Computed values

Within r²SCAN, Al2TaNbO8 [Immm, No. 71] is found to have a hole effective mass (harmonic mean over directions) of 1.636 m_e. YPb2NbO6 [P4/mmm, No. 123] was studied in r²SCAN (remark: doubtful), where its hole effective mass (harmonic mean over directions) equals 0.729 m_e.